First-principles data

At the transition-state theory on r²SCAN+rVV10 level, the reaction Ta(NMe2)5 → Ta(NMe2)4* + NMe2* (Ta(NMe2)5 = pentakis(dimethylamido)tantalum) at a full inhibitor layer of (dimethylamino)trimethylsilane (bound by SiMe3(NMe2) → SiC5H14N* + ½ H2; 2.0 per nm²) on clean W(110) (A = 1.48 nm², P = 10 Pa) (remark: not checked against measurements; the inhibitors move aside, over an unknown barrier; with estimated vibrations) shows an Arrhenius E_a of the reaction from the adsorbed state at 250 °C of 2.65 eV, a log10 of the forward prefactor in s⁻¹ at 250 °C, with the adsorbed state as the initial state of 9.6, a base-10 logarithm of the unimolecular rate constant from the adsorbed state in s⁻¹ at 250 °C of -15.9 and a log10 of the fraction of impinging molecules that react at 250 °C of -30.6.

At the transition-state theory on r²SCAN+rVV10 level, the reaction O-H* + HfCp(NMe2)3 → O-Hf(C5H5)(NMe2)2* + HNMe2 (HfCp(NMe2)3 = (cyclopentadienyl)tris(dimethylamido)hafnium) at a full inhibitor layer of ethanol (bound by EtOH + OH* → C2H5O* + H2O; 5.9 per nm²) on amorphous HfO2 with 6.7 OH per nm² (1.19 nm² cell, gas at 10 Pa) (remark: not checked against measurements; a surface atom is drawn up, over an unknown barrier; an unconfirmed saddle; one patch of a glass that a learned potential made; with estimated vibrations) shows an Arrhenius E_a of the reaction from the adsorbed state at 250 °C of 2.38 eV, a log10 of the forward prefactor in s⁻¹ at 250 °C, with the adsorbed state as the initial state of 8.1, a base-10 logarithm of the unimolecular rate constant from the adsorbed state in s⁻¹ at 250 °C of -14.8, a log10 of the back-reaction rate constant in s⁻¹ at 250 °C of 9.3 and a log10 of the fraction of impinging molecules that react at 250 °C of -27.5.

At the transition-state theory on optB88-vdW//r²SCAN+rVV10 level, the reaction Mo(PhEt)2 → C16H19Mo* + H* (by C-H scission; Mo(PhEt)2 = bis(ethylbenzene)molybdenum) at a full inhibitor layer of butylphosphonic acid (bound by BuPO3H2 → PC4H10O3* + ½ H2; 5.9 per nm²), less one molecule per cell, on clean Mo(110) (A = 1.54 nm², P = 10 Pa) (remark: not checked against measurements; a structure isn't fully relaxed; from a constrained structure, not a true saddle; the reference layer relaxed to a lower form; with estimated vibrations) shows an Arrhenius E_a of the reaction from the adsorbed state at 250 °C of 4.79 eV, a base-10 logarithm of the unimolecular rate constant from the adsorbed state in s⁻¹ at 250 °C of -33.7 and a log10 of the fraction of impinging molecules that react at 250 °C of -45.9.

According to transition-state theory on r²SCAN+rVV10, the reaction O-H* + HfCp(OMe)3 → O-Hf(C5H5)(OMe)2* + MeOH (HfCp(OMe)3 = (cyclopentadienyl)trimethoxohafnium) at a full inhibitor layer of (dimethylamino)trimethylsilane (bound by SiMe3(NMe2) + H* → SiC3H9* + C2H7N; 2.8 per nm²), less one molecule per cell, on amorphous SiO₂ with 4.1 OH/nm² (A = 1.45 nm², P = 10 Pa) (remark: not checked against measurements; one patch of a glass that a learned potential made; the slab has a lower form; with estimated vibrations) has an Arrhenius E_a of the reaction from the adsorbed state at 250 °C of 0.01 eV, a log10 of the forward prefactor in s⁻¹ at 250 °C, with the adsorbed state as the initial state of 9.3, a base-10 logarithm of the unimolecular rate constant from the adsorbed state in s⁻¹ at 250 °C of 9.2, a log10 of the back-reaction rate constant in s⁻¹ at 250 °C of 8.0, an Arrhenius activation energy for product desorption into the gas phase at 250 °C of 0.55 eV and a base-10 logarithm of the Arrhenius A factor for release of the gaseous product from the surface, in s⁻¹, at 250 °C of 16.9.

At the transition-state theory on r²SCAN+rVV10 level, the reaction NH2* + BuSH → SBu* + NH3 (BuSH = butanethiol) on amorphous Si₃N₄ with surface densities of 4.3 NH₂ and 4.3 NH per nm² (A = 1.16 nm², P = 10 Pa) (remark: this method missed its lab check on sticking probabilities; its edge-sharing tetrahedra may be unusually reactive; one patch of a glass that a learned potential made; the slab has a lower form) shows an Arrhenius E_a of the reaction from the adsorbed state at 250 °C of 1.11 eV, a log10 of the forward prefactor in s⁻¹ at 250 °C, with the adsorbed state as the initial state of 11.6, a base-10 logarithm of the unimolecular rate constant from the adsorbed state in s⁻¹ at 250 °C of 0.9, a log10 of the back-reaction rate constant in s⁻¹ at 250 °C of 1.2 and a log10 of the fraction of impinging molecules that react at 250 °C of -10.1.

At the transition-state theory on optB88-vdW//r²SCAN+rVV10 level, the reaction HfI4 → HfI3* + I* at a full inhibitor layer of butanal (bound by butanal → C4H7O* + ½ H2; 3.8 per nm²) on clean Ru(0001) (A = 1.57 nm², P = 10 Pa) (remark: not checked against measurements; from a constrained structure, not a true saddle; the inhibitors move aside, over an unknown barrier; the rate leaves out the wait in a deeper state, so may be far too fast; the top may be a constrained point on the way into the layer; with estimated vibrations) shows an Arrhenius E_a of the reaction from the adsorbed state at 250 °C of 0.23 eV, a base-10 logarithm of the unimolecular rate constant from the adsorbed state in s⁻¹ at 250 °C of 9.8, a log10 of the back-reaction rate constant in s⁻¹ at 250 °C of -6.1 and a log10 of the fraction of impinging molecules that react at 250 °C of -1.9.

According to transition-state theory on HSE06-D3(BJ)//r²SCAN+rVV10, the reaction [C2H5O]* + Ru(tmm)(CO)3 → [C2H5O]Ru(tmm)(CO)2* + CO (Ru(tmm)(CO)3 = tricarbonyl(trimethylenemethane)ruthenium) at a full inhibitor layer of ethanol (bound by EtOH + OH* → C2H5O* + H2O; 5.4 per nm²) on amorphous Al₂O₃ with 7.2 OH/nm² (A = 1.11 nm², P = 10 Pa) (remark: not checked against measurements; one patch of a glass that a learned potential made; the slab has a lower form; with estimated vibrations) has an Arrhenius E_a of the reaction from the adsorbed state at 250 °C of 2.08 eV, a base-10 logarithm of the unimolecular rate constant from the adsorbed state in s⁻¹ at 250 °C of -8.1, a log10 of the back-reaction rate constant in s⁻¹ at 250 °C of 12.2 and a log10 of the fraction of impinging molecules that react at 250 °C of -21.5.

According to transition-state theory on HSE06-D3(BJ)//r²SCAN+rVV10, the reaction O-H* + Ru(EtCp)(NC4H4) → O-Ru(EtCp)* + pyrrole (Ru(EtCp)(NC4H4) = (ethylcyclopentadienyl)(pyrrolyl)ruthenium) on hydroxylated monoclinic ZrO2(-111), with 4.5 bridging OH per nm² (1.33 nm² cell, gas at 10 Pa) (remark: r2SCAN+rVV10 missed its lab check on sticking probabilities; a higher saddle may lie on the way; a lower path may exist) has an Arrhenius E_a of the reaction from the adsorbed state at 250 °C of 1.51 eV, a base-10 logarithm of the unimolecular rate constant from the adsorbed state in s⁻¹ at 250 °C of -0.5, a log10 of the back-reaction rate constant in s⁻¹ at 250 °C of 3.4 and a log10 of the fraction of impinging molecules that react at 250 °C of -2.4.